Crystal	Space group	Case	measured	Theory	Result
YBiO$_{2}$I$_{2}$	No. 99	biaxial ε$_{∥}$ = +2%, (001) plane	-	HLE17	computed minimum direct band gap 2.550 eV
Zr$_{3}$S$_{2}$Se$_{4}$	No. 164	-	-	PBE0	computed minimum direct band gap 2.359 eV
HfSeH2	R3m	-2.25% biaxial strain in the (0001) plane	-	DD-r2SCANH	computed minimum direct band gap 1.279 eV
CsAgO$_{2}$	No. 15	-	-	r2SCAN+D3(BJ)	computed minimum direct band gap 1.772 eV
yttrium monoaluminate	No. 167	-	-	B3PW91	computed minimum direct band gap 7.170 eV
HgIn$_{2}$PbBr$_{4}$	No. 12	-	-	HSE06	computed minimum direct band gap 2.623 eV; harmonic mean of the directional hole effective masses 0.679 m₀
In$_{3}$Al$_{2}$P$_{2}$Sb$_{3}$	No. 160	-	-	HSE06	computed minimum direct band gap 0.327 eV
ZnWO4	P2/c	-	-	DD-r2SCANH	computed minimum direct band gap 5.064 eV
Mg$_{2}$Bi$_{2}$S$_{4}$BrCl	No. 8	-	-	vdW-DF-cx	computed minimum direct band gap 2.428 eV
SnS2	P21	-	SnS2 (CdI2 type, P-3m1): smallest direct gap = 2.88 eV (single crystal, forbidden direct transitions, optical absorption)	HSE06	computed minimum direct band gap 2.671 eV
CdPb$_{2}$S$_{3}$	No. 71	biaxial ε$_{∥}$ = -1.6%, (001) plane	-	HSE06	computed minimum direct band gap 1.654 eV
InGaAsP	P-4m2	-0.75% uniaxial strain along [001]	-	HSE06	computed minimum direct band gap 1.200 eV; E$_{strain}$ 0.321 meV atom⁻¹; tension-positive uniaxial stress -0.560 GPa